DFT results

formula; symmetry; system; functional; remark; E_vac − E_F [eV]
uranium nitride chloride; P4/nmm; (100) facet, 11.4-Å-thick slab; DFT (PBEsol); doubtful; 3.11